Calculated properties

When Cs3LaF6 in P21/c is calculated with HSE06, the calculated minimum direct band gap is 7.91 eV.

When LuSeCl in Pmmn, No. 59 is calculated with r2SCAN, the calculated minimum direct band gap is 2.69 eV.